Simulation summary

With r2SCAN+rVV10+SOC, we obtain for Ru₂Al₃ intermetallic (space group I4/mmm) a D(E) averaged from about 0.2 eV below to about 0.2 eV above EF of 0.247 states/eV per atom.

With vdW-DF-C09, we obtain for Mo₂RhPt intermetallic (space group Pmmm) a D(E) averaged from about 0.2 eV below to about 0.2 eV above EF of 0.735 states/eV per atom and a ⟨vF⟩ of 4.316 10⁵ m/s.